First-principles data

r2SCAN meta-GGA predicts that Zn migration by the vacancy mechanism in BN (F-43m) (path: the lowest for long-range travel, on B's site, paired with a vacancy of B, charge -4) (remark: the pair may not be bound; not checked against measurements) has a migration barrier at a hydrostatic volumetric strain of -1.5% of 3.277 eV, a migration barrier at a hydrostatic volumetric strain of +1.5% of 3.227 eV, an activation energy for migration in the most favorable orientation, (001) biaxial strain of -2% of 2.948 eV, an activation energy for migration in the most favorable orientation, (001) biaxial strain of +2% of 2.952 eV, a migration energy at -1% strain under uniaxial stress along [110], most favorable orientation of 3.175 eV and a migration energy at +1% strain under uniaxial stress along [110], most favorable orientation of 3.160 eV. r2SCAN meta-GGA gives Mn migration by the interstitial mechanism in MgO (Fm-3m) (path: the lowest for long-range travel, charge +2) (remark: a rival form or path lies close; the supercell may bias an open shell's anisotropy; not checked against measurements) a migration barrier at a hydrostatic volumetric strain of -1.5% of 0.677 eV, a migration barrier at a hydrostatic volumetric strain of +1.5% of 0.668 eV, an activation energy for migration in the most favorable orientation, (001) biaxial strain of -2% of 0.547 eV, an activation energy for migration in the most favorable orientation, (001) biaxial strain of +2% of 0.330 eV, a migration energy at -1% strain under uniaxial stress along [110], most favorable orientation of 0.618 eV and a migration energy at +1% strain under uniaxial stress along [110], most favorable orientation of 0.539 eV. DFT (PBEsol) gives vacancy-assisted diffusion of substitutional palladium on niobium sites in Nb (Im-3m, #229) (path: the lowest for long-range travel) (remark: this method makes the host too soft in shear; an unconfirmed saddle; this method missed its lab check) a migration barrier at a hydrostatic volumetric strain of -1.5% of 1.140 eV, a migration barrier at a hydrostatic volumetric strain of +1.5% of 1.105 eV, an activation energy for migration in the most favorable orientation, (110) biaxial strain of -2% of 1.020 eV, an activation energy for migration in the most favorable orientation, (110) biaxial strain of +2% of 1.046 eV, a migration energy at -1% strain under uniaxial stress along [100], most favorable orientation of 1.124 eV and a migration energy at +1% strain under uniaxial stress along [100], most favorable orientation of 1.126 eV. r2SCAN meta-GGA gives Ca_i diffusion in zinc-blende InP (path: the lowest for long-range travel, charge +2) (remark: a rival form or path lies close; this method missed its lab check) a migration barrier at a hydrostatic volumetric strain of -1.5% of 1.369 eV, a migration barrier at a hydrostatic volumetric strain of +1.5% of 1.331 eV, an activation energy for migration in the most favorable orientation, (001) biaxial strain of -2% of 1.360 eV, an activation energy for migration in the most favorable orientation, (001) biaxial strain of +2% of 1.315 eV, a migration energy at -1% strain under uniaxial stress along [110], most favorable orientation of 1.318 eV and a migration energy at +1% strain under uniaxial stress along [110], most favorable orientation of 1.308 eV. r2SCAN meta-GGA predicts that La_i diffusion in fluorite CaF2 (path: the lowest for long-range travel, charge +3) (remark: it may have changed its form; not checked against measurements) has a migration barrier at a hydrostatic volumetric strain of -1.5% of 3.336 eV and an activation energy for migration in the most favorable orientation, (001) biaxial strain of -2% of 3.395 eV. r2SCAN meta-GGA predicts that vacancy-assisted diffusion of substitutional carbon on nitrogen sites in N2 O1 Si2 (Cmc21, #36) (path: the lowest for long-range travel along one line, charge 0) (remark: a rival form or path lies close; not checked against measurements) has a migration barrier at a hydrostatic volumetric strain of -1.5% of 5.332 eV, a migration barrier at a hydrostatic volumetric strain of +1.5% of 5.173 eV, an E_m at -2% biaxial (001) in-plane strain of 5.446 eV, an activation energy for migration with uniaxial stress along [100] giving -1% strain of 5.323 eV and an activation energy for migration with uniaxial stress along [100] giving +1% strain of 5.180 eV. DFT (PBEsol) predicts that vacancy-assisted diffusion of substitutional fluorine on nitrogen sites in rock-salt ZrN (path: the lowest for long-range travel) (remark: a rival form or path lies close; not checked against measurements) has a migration barrier at a hydrostatic volumetric strain of -1.5% of 2.746 eV, a migration barrier at a hydrostatic volumetric strain of +1.5% of 2.428 eV, an activation energy for migration in the most favorable orientation, (001) biaxial strain of -2% of 2.706 eV, an activation energy for migration in the most favorable orientation, (001) biaxial strain of +2% of 2.106 eV, a migration energy at -1% strain under uniaxial stress along [100], most favorable orientation of 2.606 eV and a migration energy at +1% strain under uniaxial stress along [100], most favorable orientation of 2.458 eV. r2SCAN meta-GGA predicts that Hf_i diffusion in zinc-blende GaP (path: the lowest for long-range travel, charge +4) (remark: not checked against measurements) has a migration barrier at a hydrostatic volumetric strain of -1.5% of 2.340 eV, a migration barrier at a hydrostatic volumetric strain of +1.5% of 2.312 eV, an activation energy for migration in the most favorable orientation, (001) biaxial strain of -2% of 2.325 eV, an activation energy for migration in the most favorable orientation, (001) biaxial strain of +2% of 2.282 eV, a migration energy at -1% strain under uniaxial stress along [110], most favorable orientation of 2.284 eV and a migration energy at +1% strain under uniaxial stress along [110], most favorable orientation of 2.277 eV. r2SCAN meta-GGA gives Ti_i diffusion in zinc-blende BAs (path: the lowest for long-range travel, charge 0) (remark: a doubtful electronic state; not checked against measurements) a migration barrier at a hydrostatic volumetric strain of -1.5% of 2.991 eV, a migration barrier at a hydrostatic volumetric strain of +1.5% of 2.797 eV, an activation energy for migration in the most favorable orientation, (001) biaxial strain of -2% of 3.022 eV, an activation energy for migration in the most favorable orientation, (001) biaxial strain of +2% of 2.631 eV, a migration energy at -1% strain under uniaxial stress along [110], most favorable orientation of 2.828 eV and a migration energy at +1% strain under uniaxial stress along [110], most favorable orientation of 2.732 eV. DFT (PBEsol) gives vacancy-assisted diffusion of substitutional palladium on platinum sites in Pt (Fm-3m, #225) (path: the lowest for long-range travel) (remark: a rival form or path lies close; this method missed its lab check) a migration barrier at a hydrostatic volumetric strain of -1.5% of 1.436 eV, a migration barrier at a hydrostatic volumetric strain of +1.5% of 1.289 eV, an activation energy for migration in the most favorable orientation, (111) biaxial strain of -2% of 1.337 eV, an activation energy for migration in the most favorable orientation, (111) biaxial strain of +2% of 1.236 eV, a migration energy at -1% strain under uniaxial stress along [100], most favorable orientation of 1.313 eV and a migration energy at +1% strain under uniaxial stress along [100], most favorable orientation of 1.256 eV. r2SCAN meta-GGA predicts that Ge_i diffusion in zinc-blende AlAs (path: the lowest for long-range travel, charge +2) (remark: not checked against measurements) has a migration barrier at a hydrostatic volumetric strain of -1.5% of 1.652 eV, a migration barrier at a hydrostatic volumetric strain of +1.5% of 1.547 eV, an activation energy for migration in the most favorable orientation, (001) biaxial strain of -2% of 1.650 eV, an activation energy for migration in the most favorable orientation, (001) biaxial strain of +2% of 1.504 eV, a migration energy at -1% strain under uniaxial stress along [110], most favorable orientation of 1.581 eV and a migration energy at +1% strain under uniaxial stress along [110], most favorable orientation of 1.544 eV.